a mean-field microkinetic model on optB88-vdW//rev-vdW-DF2 (worse than guessing on published processes) gives thermal ALD of Ir on Ir(111) from Ir(C2H4)2(acac), then AlH3(N(CH3)3) (doses: 10 Pa for 2 s then 100 Pa for 10 s, with 5 s purges, acac: acetylacetonate) (remark: this model missed its lab check; the model has no sink for the precursor's carbon, so any that stays limits growth; the cycles deposit an excess of the co-reactant's metal, off the film's composition, with solid IrAl favoured; the co-reactant alone keeps depositing its own metal) a net growth per cycle (GPC) of Ir at 300 °C of 2.4 atoms/nm². a mean-field microkinetic model on optB88-vdW//rev-vdW-DF2 (worse than guessing on published processes) gives thermal ALD of IrSi on Si-terminated IrSi(011) (b < a < c setting) using Ir(CH2CHCH2)(CO)3 followed by SiH3N(CH3)2 (doses: 10 Pa for 2 s then 100 Pa for 10 s, with 5 s purges) (remark: this model missed its lab check; growth from the precursor alone may be false; the model has no sink for the precursor's carbon, so any that stays limits growth; unlimited, CVD-like growth from an endless supply of gas, off the film's composition, with solid C favoured; the amount may depend on the film's assumed reach) a net growth per cycle (GPC) of Ir at 300 °C of 22 atoms/nm² and a net growth per cycle (GPC) of Si at 300 °C of 37 atoms/nm².